First-principles data

## the reaction cyclo[C(CC)CHCHCCHCH]* → cyclo[C(CC)CCHCCHCH]* + H* on Ru(10-11)
RPBE//rev-vdW-DF2 results
remark: not checked against measurements
energy of reaction with all species adsorbed separately: 0.16 eV

## the reaction Mo((CH3)3CN)2(N(CH3)2)2* + H* → Mo((CH3)3CN)2(N(CH3)2)* + HN(CH3)2* on Mo(110)
rev-vdW-DF2 results
remark: this method puts whole depositions too far uphill
energy of reaction with all species adsorbed separately: -0.30 eV